Simulation summary

Cd1 F6 Pt1 (space group R-3, no. 148), p-type carriers by HSE06+SOC (remark: The holes are so heavy that they may hop rather than move in bands, which the calculation assumes) → (PF/τ)_max (300 K) 6.7 ×10¹⁰ W/(m K² s), (PF/τ)_max (600 K) 4.2 ×10¹⁰ W/(m K² s), (PF/τ)_max (900 K) 3.0 ×10¹⁰ W/(m K² s)
As1 Sb1 Sn1 Zn1 (space group R3m, no. 160), p-type carriers by HSE06+SOC → maximum PF/τ at 300 K with a Seebeck coefficient of at least 100 μV/K in magnitude 2.2 ×10¹⁰ W/(m K² s), maximum PF/τ at 600 K with a Seebeck coefficient of at least 100 μV/K in magnitude 15 ×10¹⁰ W/(m K² s)
Ge1 Na2 O6 Te1 (space group P-31c, no. 163), p-type carriers by HSE06+SOC (remark: The holes are so heavy that they may hop rather than move in bands, which the calculation assumes) → (PF/τ)_max (300 K) 11 ×10¹⁰ W/(m K² s), (PF/τ)_max (600 K) 11 ×10¹⁰ W/(m K² s), (PF/τ)_max (900 K) 10 ×10¹⁰ W/(m K² s)
nitratine (NaNO3) (space group R-3c), holes by HSE06+SOC (remark: The holes are so heavy that they may hop rather than move in bands, which the calculation assumes) → (PF/τ)_max (300 K) 27 ×10¹⁰ W/(m K² s), (PF/τ)_max (600 K) 29 ×10¹⁰ W/(m K² s), (PF/τ)_max (900 K) 26 ×10¹⁰ W/(m K² s)
2H-WS2 (space group P63/mmc), holes by r2SCAN+SOC (remark: The undoped crystal's own electrons and holes change the coefficient by 10 μV/K or more up to 10¹⁸ per cm³ at 900 K, and the second set's often at heavier doping and lower temperature too. Those values hang on the gap, and on giving electrons and holes the same relaxation time. r2SCAN usually makes a gap too narrow. HSE06 gives these bands a gap of 1.60 eV) → maximum PF/τ at 300 K with a Seebeck coefficient of at least 100 μV/K in magnitude 3.3 ×10¹⁰ W/(m K² s), maximum PF/τ at 600 K with a Seebeck coefficient of at least 100 μV/K in magnitude 10 ×10¹⁰ W/(m K² s), maximum PF/τ at 900 K with a Seebeck coefficient of at least 100 μV/K in magnitude 21 ×10¹⁰ W/(m K² s)
Ca4 S1 Sb2 (space group I-42d, no. 122), p-type carriers by r2SCAN+SOC → (PF/τ)_max (300 K) 3.4 ×10¹⁰ W/(m K² s), (PF/τ)_max (600 K) 11 ×10¹⁰ W/(m K² s), (PF/τ)_max (900 K) 17 ×10¹⁰ W/(m K² s)
N8 O6 P6 Sr3 (space group P-3, no. 147), mobile electrons by HSE06+SOC → (PF/τ)_max (300 K) 5.3 ×10¹⁰ W/(m K² s), (PF/τ)_max (600 K) 13 ×10¹⁰ W/(m K² s), (PF/τ)_max (900 K) 19 ×10¹⁰ W/(m K² s)
Ba7 O24 Sr1 Ti8 (space group I4mm, no. 107), mobile electrons by HSE06+SOC → (PF/τ)_max (300 K) 9.1 ×10¹⁰ W/(m K² s), (PF/τ)_max (600 K) 23 ×10¹⁰ W/(m K² s), (PF/τ)_max (900 K) 37 ×10¹⁰ W/(m K² s)
Bi2 O6 Te1 (space group P21/c, no. 14), p-type carriers by r2SCAN+SOC (remark: The holes are so heavy that they may hop rather than move in bands, which the calculation assumes) → (PF/τ)_max (300 K) 12 ×10¹⁰ W/(m K² s), (PF/τ)_max (600 K) 13 ×10¹⁰ W/(m K² s), (PF/τ)_max (900 K) 14 ×10¹⁰ W/(m K² s)
Ge3 Sn1 Te4 (space group R3m, no. 160), p-type carriers by r2SCAN+SOC (remark: The undoped crystal's own electrons and holes change the coefficient by 10 μV/K or more up to 10¹⁸ per cm³ at 300 K, up to 10¹⁹ at 600 K and up to 10¹⁹ at 900 K, and the second set's often at heavier doping and lower temperature too. Those values hang on the gap, and on giving electrons and holes the same relaxation time. r2SCAN usually makes a gap too narrow. HSE06 gives these bands a gap of 0.17 eV) → maximum PF/τ at 300 K with a Seebeck coefficient of at least 100 μV/K in magnitude 13 ×10¹⁰ W/(m K² s)
As2 P6 Sr5 (space group C2/m, no. 12), p-type carriers by r2SCAN+SOC (remark: The undoped crystal's own electrons and holes change the coefficient by 10 μV/K or more up to 10¹⁸ per cm³ at 900 K, and the second set's often at heavier doping and lower temperature too. Those values hang on the gap, and on giving electrons and holes the same relaxation time. r2SCAN usually makes a gap too narrow. HSE06 gives these bands a gap of 1.70 eV) → (PF/τ)_max (300 K) 8.7 ×10¹⁰ W/(m K² s), (PF/τ)_max (600 K) 20 ×10¹⁰ W/(m K² s), (PF/τ)_max (900 K) 27 ×10¹⁰ W/(m K² s)
Ag2HgGeTe3Se (space group Cm), electrons by r2SCAN+SOC (remark: The undoped crystal's own electrons and holes change the coefficient by 10 μV/K or more up to 10¹⁸ per cm³ at 300 K, up to 10¹⁹ at 600 K and up to 10¹⁹ at 900 K, and the second set's often at heavier doping and lower temperature too. Those values hang on the gap, and on giving electrons and holes the same relaxation time. r2SCAN usually makes a gap too narrow. HSE06 gives these bands a gap of 0.38 eV) → maximum PF/τ at 300 K with a Seebeck coefficient of at least 100 μV/K in magnitude 3.2 ×10¹⁰ W/(m K² s), maximum PF/τ at 600 K with a Seebeck coefficient of at least 100 μV/K in magnitude 17 ×10¹⁰ W/(m K² s)